DFT results

| Formula | Symmetry | System | Theory | Result |
|---|---|---|---|---|
| Ag1 Ba1 Li1 O4 Si1 | #82 | - | DFT-HSE06 | calculated smallest direct band-gap energy Eg,dir 4.59 eV; calculated electronic band gap Eg with SOC included 3.74 eV |
| Ag2 H1 O4 V1 | #4 | - | optB88-vdW | calculated density 5.04 g/cm^3; energy relative to competing phases 47 meV/atom |
| Ce3 La6 N10 | #8 | - | DFT-r2SCAN | bulk modulus K 128 GPa |
| Ca1 O12 Sn3 Ti4 | #148 | - | DFT-r2SCAN | magnetization M 0.00 μB per atom |
| Cu1 K1 P2 S6 | #140 | - | the study of doping limits (r2SCAN, against HSE06's band edges) | E_pin(p-type) − E_VBM -0.06 eV; EC − EF at the n-type doping limit 1.51 eV |
| zinc-blende CoN | - | - | DFT-r2SCAN | average volume per atom 9.6 A^3/atom |
| Be1 Si3 Zr3 | #63 | - | DFT-r2SCAN | bulk modulus K 145 GPa |
| Ti2MoB4C | R-3m | - | DFT-r2SCAN | E_f -0.84 eV atom⁻¹ |
| Ga1 Ge3 Ni2 | #160 | - | DFT-r2SCAN | calculated density 7.46 g/cm^3; energy relative to competing phases 39 meV/atom; energy of cohesion 4.16 eV atom⁻¹; Fermi-level density of states 0.31 per eV per atom |
| Cr1 Ge2 | #180 | nonmagnetic calculation | DFT-r2SCAN | average volume per atom 13.6 A^3/atom |
| As1 Eu1 Li1 | #62 | - | DFT-r2SCAN | E_f -1.21 eV atom⁻¹ |
| Ac3Sb2N | Pnma | - | r2SCAN+rVV10 | shear elastic modulus 29 GPa; elastic modulus (E) 74 GPa |
| Al1 Ge1 Mg1 O6 Y1 | #15 | - | an optimally tuned hybrid (PBE-based) | tuned amount of Fock exchange in the short range 32.1 %; spread of the Wannier function used for tuning 1.09 Å² |
| Ca1 O4 Sc2 (130) surface | #63 | - | RPBE | DFT (RPBE) adsorption energy for C* 5.21 eV |
| Pt3 Sc2 Sm3 | #193 | - | DFT-r2SCAN | E_f -1.06 eV atom⁻¹ |
| LaY2Ni2CuSi5S | Pmmn | - | DFT-r2SCAN | magnetization M 0.00 μB per atom |